Crystal; Space group; System; Method; Remark; ΔE_sub [eV]
In4Al3Sb7; Cm; Sn substituting for Sb (site 5 of 7), 1 in 21; r²SCAN; doubtful; 0.94
A15 Ti3Ir; Pm-3n; Zn substituting for Ir, 1 in 8; HSE06; -; 1.97
TaIrSi; F-43m; point defect Ru_Ir, substitution level 1/16; PET-MAD-S 1.6 (machine-learned potential); -; 0.73
FeAl2; P4/mmm; point defect Ru_Fe, substitution level 1/8; HSE06; doubtful; -1.75
AgGaSTe; I212121; point defect Se_Te, substitution level 1/8; r2SCAN+D3(BJ); -; -0.51
Ti3CN2; P21/m; point defect Cl_C, substitution level 1/4; SG4; doubtful: it includes the strain energy of another functional's geometry; 1.96
1T-SiTe2; P-3m1; I substituting for Te, 1 in 36; mBEEF; doubtful: it includes the strain energy of another functional's geometry; -0.49
In4Ga4P7As; Cm; point defect Pb_In (site 1 of 4), substitution level 1/12; r²SCAN; doubtful; 1.85
WTi5C4Si2; P3m1; point defect Bi_Si (next to 6 Ti), substitution level 1/8; PBEsol; -; 1.35
MgVO3; Cmcm; Sc substituting for V, 1 in 8; r²SCAN; doubtful: the cell's symmetry or starting geometry may have kept it from a lower structure; -1.01
CrMnRh4Al2; P4/mmm; point defect W_Cr, substitution level 1/4; r²SCAN; -; 0.33
Zr3S2Se4; P3m1; point defect N_Se (site 4 of 4), substitution level 1/16; r2SCAN+rVV10; -; 1.46
Ti8Co2PdSb4; C2; point defect Ta_Ti, substitution level 1/16; PET-OMat-S (machine-learned potential); -; 0.66
Ge3Si2C; P3m1; point defect Ga_Si (site 1 of 2), substitution level 1/18; PBEsol; doubtful: two programs disagree under PBEsol; 0.13
V5Sb4; I4/m; point defect Mo_V (12-fold site), substitution level 1/15; r²SCAN; -; 0.05
LaScGa6; P4/mmm; Ge substituting for Ga (next to 8 Ga, 2 La and 2 Sc), 1 in 24; r²SCAN; -; -0.01